Computed values

gaseous In(NCO)2 (name: bis(isocyanato)indium) was studied in binary-encounter-Bethe (BEB) theory on Hartree-Fock orbitals with an ωB97M-V threshold (remark: not checked against measurements), where its electron-impact ionization rate constant (Maxwellian EEDF, Te = 2 eV) equals 2e-16 m³/s, its electron-impact ionization rate constant (Maxwellian EEDF, Te = 3 eV) equals 1.6e-15 m³/s, its electron-impact ionization rate constant (Maxwellian EEDF, Te = 5 eV) equals 1.1e-14 m³/s and its electron-impact ionization rate constant (Maxwellian EEDF, Te = 10 eV) equals 6.5e-14 m³/s. Within r²SCAN, an In atom (bonded to 5 O; to 6 O without the defect; 2.64 Å from the defect) at an O vacancy (charge +2; the missing O was bonded to 2 In and 1 Zn; nearest metals Zn at 2.0 Å, In at 2.0 Å, In at 2.6 Å, Ga at 3.1 Å and Ga at 3.2 Å) in a-InGaZnO4 model prepared by cooling at 270 K/ps (remark: not checked against measurements; a learned potential made the glass; without the cell's charged background, about 0.2 eV higher per unit of positive charge; with the core hole its sign may differ) is found to have an initial-state contribution to the In 1s binding energy shift from the average over In atoms in the defect-free film of -0.06 eV and a defect-induced initial-state shift in the In 1s binding energy of the same atom of 0.61 eV. Within transition-state theory on r2SCAN+rVV10, the reaction Si-N + NH3 → Si-NH2 + H-N of one molecule with one Si-N bond in Si2N2O (amorphous) (one representative bond, d(Si–N) = 1.75 Å, forming ∠Si–N–Si = 90° and 151°, attacked Si bound to 4 N, leaving N to 3 Si) (remark: not checked against measurements; a learned potential made the glass; other bonds change too; may be several orders of magnitude too high; the highest of 2 saddles; includes the molecule's move from another atom, where it may react more easily; leaves out any barrier to the bond's final parting; no tunnelling or back reaction) is found to have a log10 rate coefficient (s⁻¹, molecule already at the bond, 25 °C) of -26.2. Within r2SCAN+rVV10, the reaction SnCl4(g) → SnCl3* + Cl* (dissociative adsorption) at the two atoms of one dimer (bare Ge and bare Ge) on otherwise H-covered Si(001) with a (2×1) reconstruction (2.36 nm² supercell) (remark: this method missed its lab check on barriers; no saddle was found) is found to have an activation barrier from the start of the path of 0.00 eV. Ca-Hf co-doped wurtzite GaN with 16.7% Ca and 16.7% Hf on the cation sites ((0001) film, biaxial strain ε = -2%, one quasi-random cation arrangement in a Ga32Ca8Hf8N48 cell) was studied in r2SCAN+rVV10, where its average AIM (Bader) charge of Ga equals 1.63 e, its average AIM (Bader) charge of Ca equals 1.44 e, its average AIM (Bader) charge of Hf equals 2.30 e and its average AIM (Bader) charge of N equals -1.71 e. Within r²SCAN, an H atom (neighbours Ga at 1.57 Å (which has 3 O), In at 2.44 Å (5 O); nearest O at 2.53 and 2.70 Å) at interstitial H (charge -1; as H on metal; nearest metals Ga at 1.6 Å, In at 2.4 Å, Zn at 2.9 Å, Ga at 2.9 Å and Ga at 3.0 Å) in amorphous In-Ga-Zn oxide (In:Ga:Zn = 1:3:6) (remark: such values missed their lab check, which had only other elements; a learned potential made the glass; usually not the lowest form at this charge) is found to have a ²H quadrupole coupling constant C_Q of 0.077 MHz and an electric field gradient asymmetry parameter of 0.05. Within r2SCAN+rVV10, Zn-Zr co-doped wurtzite AlN with 8.33% Zn and 8.33% Zr on the cation sites (fully relaxed, single Al40Zn4Zr4N48 SQS) is found to have an effective coordination number of N of 3.9 and an average bond length of N of 1.913 Å. A C–H defect pair (C_O–H_i) in m-hafnium(IV) oxide (O site type: 3 × Hf at mean 2.08 Å, spin polarization 0 μB at q = +3 and 1 μB at q = +2, metastable minimum used for q = +3) was studied in HSE (remark: it has rearranged away from the named sites; one charge is never the lowest (negative U); the carrier changes its orbital on the way; one vibration describes it poorly; from an extrapolated curve; such barriers missed their lab check, and real ones can be far lower), where its ΔEb for electron capture, q = +3 (classical, from potential energy curves along the configuration coordinate) equals 0.06 eV and its electron capture barrier from Marcus theory (initial charge state +3) equals 0.01 eV. Within PBE0-D3(BJ)//ωB97X-D3(BJ), the dipolar dissociation (DD) channel e⁻ + TeO2 → O⁻ + [TeO]⁺ + e⁻ (gas phase) (remark: not checked against measurements) is found to have a 0 K thermochemical limit for the reaction of 11.58 eV. Within HSE, an Y–vacancy defect pair (YAl–VAl) in AlN (aluminium nitride) (μ_tot(q = +1) = 2 μB, μ_tot(q = 0) = 3 μB, q = +1 in a metastable atomic configuration) (remark: the same atoms are lower as another defect; may be a broken-symmetry spin state; the spin is unsure; such values missed their lab check) is found to have a full width at half maximum of the emission band at 0 K for electron capture at charge +1 of 0.39 eV. Co-for-Si substitution at the (110) twin boundary of MnP-structure NiSi (2.94 at/nm² of solute) was studied in LDA + Landauer transport (remark: the same calculation in r2SCAN missed its lab check on pure metals' clean boundaries; what a magnetic solute adds depends strongly on the functional; may not be converged), where its ΔγGB (specific resistance change from the clean GB) equals 0.44 fΩ m², its specific resistance equals 1.58 fΩ m², its mean electron reflection probability equals 49.5 % and its area-normalised Landauer conductance, G/A equals 0.3130 ×10¹⁵ S/m². Within RPBE-D3//r2SCAN+rVV10, amorphous SiO2 bearing 4.1 Si-CH3 per nm², with adsorbed CF2 (coverage 0.69 per nm², reacted: CHF2 (with H from the surface, on C)) (remark: not checked against measurements; one small patch, and a learned potential made the glass; other products may be lower) is found to have a reactive adsorption energy from the gas (negative if exothermic) of -2.49 eV. Within harmonic transition-state theory on RPBE//rev-vdW-DF2, the reaction CH3N* → CH3* + N* on Al/Sc-terminated Al3Sc(111) is found to have a log10 of the forward rate constant in s⁻¹ at 200 °C of -5.0, a log10 of the forward rate constant in s⁻¹ at 300 °C of -1.6, a log10 of the forward rate constant in s⁻¹ at 400 °C of 0.8 and a log10 kb (s⁻¹ per site, unit coverages) at 300 °C of -0.1. the reaction AlI* → Al* + I* on the Al/Rh-terminated RhAl(110) surface was studied in r2SCAN+rVV10//rev-vdW-DF2 (remark: this method puts whole depositions too far uphill), where its reaction energy for separately adsorbed reactants and products equals 0.03 eV. The etch step (*Si)2SiF2 + HF(g) → (*Si)SiF3 + *SiH (HF breaking the Si-Si back bond; once the site has reacted with 1 F2) on Si(100)-(2×1), with one F on each dimer atom (1.18 nm² cell) was studied in transition-state theory on ωB97M-V//r2SCAN+rVV10 (remark: r2SCAN+rVV10 missed its lab check on barriers), where its log10 r (r in s⁻¹ per free site) from the gas phase at 1 Torr, 25 °C equals -18.0, its log10 r (r in s⁻¹ per free site) from the gas phase at 1 Torr, 250 °C equals -9.1, its log10 r (r in s⁻¹ per free site) from the gas phase at 1 Torr, 600 °C equals -4.3, its log10 of the kinetic constant in s⁻¹ for the adsorbed molecule passing over the barrier at 25 °C equals -13.6, its log10 of the kinetic constant in s⁻¹ for the adsorbed molecule passing over the barrier at 250 °C equals -2.6 and its log10 of the kinetic constant in s⁻¹ for the adsorbed molecule passing over the barrier at 600 °C equals 3.2. an adlayer of CHC on Mo(321) (1.11 nm² cell) was studied in RPBE//rev-vdW-DF2, where its E_f per adsorbate at 0.9 nm⁻² (average, referenced to CH4(g) and H2(g)) equals 1.88 eV, its E_f per adsorbate at 2.7 nm⁻² (average, referenced to CH4(g) and H2(g)) equals 1.71 eV, its E_f per adsorbate at 3.6 nm⁻² (average, referenced to CH4(g) and H2(g)) equals 1.75 eV, its E_f per adsorbate at 4.5 nm⁻² (average, referenced to CH4(g) and H2(g)) equals 1.78 eV, its E_f per adsorbate at 5.4 nm⁻² (average, referenced to CH4(g) and H2(g)) equals 1.81 eV and its E_f per adsorbate at 7.2 nm⁻² (average, referenced to CH4(g) and H2(g)) equals 2.23 eV. Within r2SCAN-D4//ωB97X-D3(BJ), the dissociative attachment of a free electron to MoCl2Br2 (gas phase, products MoCl2Br⁻ and Br) (remark: not checked against measurements) is found to have a 0 K thermochemical limit for the reaction of 0.71 eV. Within r²SCAN, Te on Ir's site at the intrinsic stacking fault on (111) in Ir [Fm-3m] (remark: not checked against measurements) is found to have an E_seg at the site nearest the fault plane, negative for binding of -0.313 eV. Within a collision-limit estimate on PBE0-D3(BJ), the gas-phase reaction Ga(NMe2)(OH)2 → Ga(OH)2 + NMe2 (remark: not checked against measurements) is found to have a log10 k∞ (s⁻¹), upper bound, 200 °C of -12.6, a log10 k∞ (s⁻¹), upper bound, 300 °C of -7.1 and a log10 k∞ (s⁻¹), upper bound, 400 °C of -3.3. Within r²SCAN, an interstitial Cl atom (Cl_i) in ceria (ceric oxide) is found to have a nearest-neighbor Cl-O distance (charge state +5) of 1.67 Å and a nearest-neighbor Cl-O distance (charge state +3) of 1.62 Å. Within r2SCAN + T-matrix and Boltzmann transport, a substitutional P impurity at the Al site (PAl) in AlAs (aluminium arsenide) (+2 charge state, 1 × 10²⁰ defects per cm³, excluding phonon scattering by free carriers) (remark: this method missed its lab check on dopants that give free carriers; the defect's scattering is probably a little low) is found to have a lattice thermal conductivity at 300 K with defect scattering from force-constant changes only of 58.8 W/(m K). Within r2SCAN ΔSCF on r2SCAN+rVV10 geometries, a surface Ru atom (bonded to 9 Ru, and to N of the adsorbate; 0.1 Å above the adsorbate-free surface's top heavy atom; one of 2 alike) beside intact adsorbed Sn(NMe2)4 on pristine Ru(0001) (at a coverage of 0.99/nm²) (remark: its lab check passed, but had no case like this; partly dissociated, with a bond stretched by over 18%; at best metastable, as a reacted form is lower) is found to have a Ru 3d5/2 BE (vs. EF, one-point calibration to experiment) of 279.85 eV, a Ru 3d5/2 core-level shift with respect to the substrate line of -0.14 eV, a ΔBE_initial(Ru 3d5/2) vs. substrate peak of -0.11 eV and a relaxation contribution to the Ru 3d5/2 chemical shift with respect to the substrate peak of -0.03 eV. The initial uptake of trichloro(cyclopentadienyl)hafnium after the inhibitor acetylacetone (enol) (100 Pa; a layer with a one-molecule gap in each cell wherever it stays) on bare W(110) versus amorphous SiO2 with 4.1 OH per nm² (precursor at 10 Pa) was studied in transition-state theory on rev-vdW-DF2//r2SCAN+rVV10 (no better than guessing on published processes) (remark: this method missed its lab check on sticking probabilities; first steps on ideal surfaces, not a film's selectivity; one patch of a glass that a learned potential made; the slab has a lower form; this approach missed its lab check on selectivity; uptake on SiO2 may be too low; uptake on W(110) may be too high), where its decadic logarithm of the uptake rate ratio r(W(110))/r(SiO2) at 150 °C equals 2.3 and its decadic logarithm of the uptake rate ratio r(W(110))/r(SiO2) at 250 °C equals 3.1. Within HSE06 on r2SCAN+rVV10 geometries, layered hexagonal AlN alloyed with Li and V (4.17% and 4.17% of the cation sublattice, respectively), flat layers imposed (fully relaxed, single Al44Li2V2N48 SQS) (remark: this method missed its lab check) is found to have a theoretical band gap (counting any defect levels) of 1.44 eV. Within dielectric-dependent range-separated hybrid r2SCAN, the W vacancy in free-standing monolayer 2H-WSe2 under 4% biaxial tensile strain (remark: such values missed their lab check) is found to have an ε(2-/-) − Ev of 1.98 eV, an Ec − ε(2-/-) of -0.02 eV and a vacuum-aligned ε(-1/-2) of -3.87 eV. Within LDA on r2SCAN geometries, glide on (111) with slip vector 1/2[1-10] in NbC (columbium carbide) [Fm-3m, No. 225] (remark: not checked against measurements) is found to have an unstable stacking energy, atoms relaxed only perpendicular to the fault plane of 2811 mJ/m². Cl-covered Cu(111) at a coverage of 9.1 Cl atoms/nm², starting from the clean surface (0.66 nm² supercell) was studied in r2SCAN+rVV10 (remark: from a provisional projection), where its average ICOHP(Cl–Cu) (added Cl at fcc site, bound to 3 Cu) equals -1.27 eV and its mean ICOBI per Cl–Cu bond for Cl adsorbed in an fcc hollow and coordinated to 3 Cu equals 0.17. RhGa3 [Cmcm] (r2SCAN structure, axes a < c < b) was studied in PBEsol + Boltzmann transport with a constant relaxation time (remark: the same calculation in r2SCAN missed its lab check on Hall coefficients for a constant mean free path), where its low-field ordinary Hall constant at 295 K for a field applied along the a direction (positive if hole-like) equals 5.50 ×10⁻¹⁰ m³/C, its ordinary Hall effect (OHE) coefficient in a weak b-axis magnetic field at 295 K (negative for electrons) equals 3.46 ×10⁻¹⁰ m³/C, its low-field ordinary RH (295 K, H ∥ c) equals 2.38 ×10⁻¹⁰ m³/C and its direction-averaged ordinary low-field Hall coefficient RH at 295 K (negative for electrons) equals 3.78 ×10⁻¹⁰ m³/C. Within optB88-vdW//r2SCAN+rVV10, the reaction [C4H11N]* + MoCl5 → [C4H11N]·MoCl5 at a full inhibitor layer of butylamine (bound by BuNH2 → C4H11N*; 1.7 per nm²) on a-Si3N4 slab terminated by NH2 (4.3 nm⁻²) and NH (4.3 nm⁻²) (surface cell area 1.16 nm²) (remark: not checked against measurements; its edge-sharing tetrahedra may be unusually reactive; one patch of a glass that a learned potential made; the slab has a lower form) is found to have a reaction energy before product desorption, relative to the separated reactants of -2.03 eV and a reaction energy from the separated reactants to the separated products of -0.41 eV. interstitial H near the interface of amorphous HfO2 on amorphous InGaZn4O7 (6.4 Å into the amorphous InGaZn4O7 from interface 2, bonded to 1 O at charge +1, bonded to 1 Ga at charge -1, Fermi level at the VBM of amorphous InGaZn4O7, against H2 molecules) was studied in r²SCAN (remark: one site in one model; not checked against measurements), where its E^f (q = +1) equals -1.91 eV, its E^f (q = 0) equals 2.44 eV and its E^f (q = -1) equals 3.31 eV. an unsupported (100) nanosheet of 6 cation layers taken from the θ polymorph of Al2O3 (C2/m) (indexed on a 11.8 × 2.9 × 5.6 Å cell, 2×1 cell, with 2 × (O replaced by 2 F) on each face per 33 Å² cell) was studied in one-shot HSE06 on r2SCAN+rVV10 orbitals and geometries (remark: not checked against measurements; the k-mesh can miss a band edge), where its average bulk-based EA of the two surfaces equals 3.17 eV. Within CCSD(T)//ωB97X-D3(BJ), the gas-phase dissociative electron attachment e⁻ + S2Cl2 → SSCl + Cl⁻ (parent molecule: disulfur dichloride) (remark: not checked against measurements) is found to have a 0 K thermochemical limit for the reaction of -1.43 eV.